Computed values

| formula | case | functional | remark | ⁶⁷Zn quadrupolar coupling constant CQ [MHz] | Voronoi spin population of the atom [electrons] |
|---|---|---|---|---|---|
| ZnO | Mg_Zn–Li_Zn pair, charge 0, spin 1/2, about Cs symmetry, nucleus: Zn with 4 O at 1.94 to 2.01 Å, 2.01 Å from the atom with the most spin, mean of 2 alike | PBEsol on HSE06 geometries | another electronic state than HSE06's | 10.5 | 0.013 |